r2SCAN+rVV10 predicts that CaPt3Ge in P4mm has a formation energy per atom of -0.81 eV/atom.
r²SCAN gives TbCuOS in P4/nmm a formation energy per atom of -2.27 eV/atom.
r²SCAN gives Sc3Zr5N8 in R-3m a formation energy per atom of -2.06 eV/atom.
PBE0 gives RhBO<sub>3</sub> in R-3c a formation energy per atom of -1.76 eV/atom.
r²SCAN predicts that 9R Li in R-3m has a formation energy per atom of 0.00 eV/atom.
r2SCAN+U+rVV10 predicts that Sr<sub>2</sub>CuO<sub>3</sub>Cl in P4/nmm has a formation energy per atom of -2.24 eV/atom.
r²SCAN predicts that Y<sub>2</sub>Ni<sub>5</sub>Cu<sub>5</sub> in Pmmm has a formation energy per atom of -0.25 eV/atom.
r²SCAN predicts that Ni2ErSi2 in I4/mmm has a formation energy per atom of -0.88 eV/atom.
r²SCAN predicts that Mg<sub>5</sub>Pd<sub>2</sub>In<sub>4</sub> in P2<sub>1</sub>/c has a formation energy per atom of -0.37 eV/atom.
r²SCAN gives MgRhP in P2<sub>1</sub>3 a formation energy per atom of -0.62 eV/atom.
OFR2 gives HfAu2 in I4/mmm a formation energy per atom of -0.59 eV/atom.
r2SCAN+rVV10 predicts that GaSb2Te4 in R-3m has a formation energy per atom of -0.14 eV/atom.
r²SCAN gives HfNb<sub>2</sub>Mo in F-43m a formation energy per atom of 0.04 eV/atom.
r2SCANh predicts that monoclinic Cu<sub>2</sub>SiS<sub>3</sub> has a formation energy per atom of -0.60 eV/atom.
HSE predicts that Nd2PbO in I-42d has a formation energy per atom of -1.69 eV/atom.
r2SCAN+rVV10 gives BeB<sub>2</sub>C<sub>2</sub> in Pmmn a formation energy per atom of -0.15 eV/atom.